First-principles data

Calculations on Al2In4P3As3 (space group P3m1) (using the In4Ga2P3As3 cell parameters) with r2SCAN meta-GGA yield a c33 of 134.8 GPa, a c44 of 30.61 GPa, a Poisson's ratio ν_H in the Hill approximation of 0.279, a polycrystalline longitudinal elastic wave velocity v_l of 5.035 km s⁻¹, a polycrystalline transverse sound velocity of 2.790 km s⁻¹ and a Debye temperature from elastic constants of 315.6 K.
With GGA-PBEsol, we obtain for W3Pt2Ni (space group P4/mmm) a c33 of 491.7 GPa, a c44 of 196.4 GPa, a Poisson's ratio ν_H in the Hill approximation of 0.286, a polycrystalline longitudinal elastic wave velocity v_l of 5.201 km s⁻¹, a polycrystalline transverse sound velocity of 2.845 km s⁻¹ and a Debye temperature from elastic constants of 388.6 K.
Calculations on GaNbZrC (space group P-6m2) with GGA-PBEsol yield a c33 of 259.7 GPa, a c44 of 117.9 GPa, a Poisson's ratio ν_H in the Hill approximation of 0.253, a polycrystalline longitudinal elastic wave velocity v_l of 6.403 km s⁻¹, a polycrystalline transverse sound velocity of 3.683 km s⁻¹ and a Debye temperature from elastic constants of 491.4 K.
Calculations on Zn2CdS2Se (space group R3m) with GGA-PBEsol yield a c33 of 129.5 GPa, a c44 of 19.36 GPa, a Poisson's ratio ν_H in the Hill approximation of 0.336, a polycrystalline longitudinal elastic wave velocity v_l of 4.493 km s⁻¹, a polycrystalline transverse sound velocity of 2.233 km s⁻¹ and a Debye temperature from elastic constants of 266.4 K.